Computed values

We ran PBEsol+D3(BJ) on InGaAl2Sb4 (space group Amm2) (remark: doubtful: it includes the strain energy of another functional's geometry) and found that its formation energy is -0.02 eV per atom.
We ran revPBE0 on hexagonal RbLiSe (space group P-6m2) and found that its calculated smallest direct gap is 3.947 eV.